DFT-r2SCAN gives CdCa₂F₆ (Immm, #71) an electronic permittivity by r2SCAN of 2.33.
r2SCAN+rVV10 predicts that the (10-11) surface of BaAuP (P63/mmc) has a surface energy of 0.8 J/m2.
DFT-r2SCAN gives LiSiBO₄ (C222₁, #20) a static dielectric constant of 6.
PBEsol gives GaSb: GaSb with 2 Si added, and 1 Ga and 2 Sb removed, in charge state −2, structure ac01a5 an energy from the start of -0.67 eV.